First-principles data

## Al$_4$Ir$_2$Mn, (0001)-oriented slab, about 13 Å thick (on the ordered crystal's own axes), with In for the outermost Al
HSE03 results
calculated band gap: 0.0 eV

## As$_2$CaCu$_2$ (Cmme), Co atom occupying a Cu lattice site (CoCu) (5-fold site), 1 in 12
r2SCAN results
lattice constant a: 5.910 Å
lattice constant b: 5.906 Å
lattice constant c: 9.996 Å
mean distance from the doped site to its 5 nearest neighbours: 2.322 Å
change in volume per atom: -0.826 %

## Zr4Fe2Pt2SbAs3 (C2)
r2SCAN results
mean electron mass: 0.50 m_e

## ordered Cd$_{0.4}$Zn$_{0.6}$S (Cm)
r2SCAN results
calculated widest gap near the Fermi level: 2.052 eV
calculated gap between filled and empty levels: 2.052 eV

## Br$_6$Mn$_2$Pb, two-dimensional structure
PBEsol results
electron affinity: 4.3 eV

## iron tetranitride (P$\bar{1}$), (110) slab, 5.3 Å film
r2SCAN results
net moment: 0.5 μB/atom

## HgSiTe$_4$Tl$_2$ (I$\bar{4}$2m), (001) slab, 14.0 Å film
LDA results
remark: doubtful: it includes the strain energy of another functional's geometry
surface energy: 0.7 J/m2

## Bi$_4$LaSbY$_4$ (Immm)
vdW-DF-C09 results
density of states within about 0.4 eV of the Fermi level: 0.183 states/eV per atom

## GdMn$_2$Si$_2$ (I4/mmm)
mBEEF results
density of states within about 0.4 eV of the Fermi level: 0.554 states/eV per atom
spin polarisation near the Fermi level: -33.58 %
largest spin moment on one atom: 6.855 μB

## CHf$_2$Zn (R$\bar{3}$m), (11$\bar{2}$0) slab, 4.9 Å film
PBEsol results
surface energy: 2.5 J/m2

## zinc orthotitanate (Fd$\bar{3}$m), Li atom occupying a Zn lattice site (LiZn), 1 in 8
r2SCAN results
lattice constant a: 8.409 Å
mean distance from the doped site to its 6 nearest neighbours: 2.127 Å
change in volume per atom: -0.953 %

## BCo$_2$SiZr (I4mm), Pd atom occupying a Co lattice site (PdCo), 1 in 10
PBEsol results
density of states within about 0.4 eV of the Fermi level: 0.540 states/eV per atom